Simulation summary

r2SCAN with HSE06 band edges predicts that F vacancy in KAsF6 in R-3m has a FWHM at room temperature of the luminescence from hole capture by a centre of charge 0 of 0.92 eV.
r2SCAN with HSE06 band edges gives a La monovacancy (VLa) in pyrochlore Hf2La2O7 a free-to-bound emission linewidth at room temperature (electron capture in charge state -2) of 0.71 eV.
r2SCAN with HSE06 band edges gives a native Mg interstitial (Mg(i)) in schafarzikite-type MgO4Sb2 (remark: further charges may be stable) a FWHM at room temperature of the luminescence from hole capture by a centre of charge +1 of 0.50 eV.
r2SCAN with HSE06 band edges predicts that interstitial N in BeCN2 in I-42d has a free-to-bound emission linewidth at room temperature (electron capture in charge state 0) of 0.92 eV.